At the r²SCAN on r²SCAN+rVV10 geometries level, a surface Al atom (bonded to 3 O, and to O of the adsorbate; 0.3 Å above the adsorbate-free surface's top heavy atom) beside intact adsorbed MeOH on bare (0001) surface of α-Al₂O₃ (adsorbed at a surface density of 0.73 × 10¹⁴ per cm²) shows a ground-state Bader charge of Al of 2.48 e and a QTAIM charge of Al in the presence of the core hole, including the hole's charge of 2.97 e.